Within DFT-r2SCAN, CrFe2GaC [P4/mmm] is found to have a reflectivity for light of wavelength 450 nm of 43 %, a reflectivity for light of wavelength 550 nm of 46 %, a reflectivity for light of wavelength 633 nm of 50 % and a reflectivity for light of wavelength 650 nm of 50 %. Within DFT-HSE06, K2OsBr4Cl2 [C2/m] is found to have a calculated direct gap E_g^dir of 1.58 eV. NaPuO2 [C2/c] was studied in r2SCAN+U, where its magnitude of the spin contribution to the plutonium magnetic moment in the presence of SOC equals 4.24 μ_B and its net μ_spin (SOC) equals 4.86 μB per formula unit. Rb2HgPdF6 [Fm-3m] was studied in DFT-r2SCAN, where its average Bader volume of Rb equals 25.8 Å^3, its average Bader volume of Hg equals 17.4 Å^3, its average Bader volume of Pd equals 14.2 Å^3 and its average Bader volume of F equals 15.0 Å^3.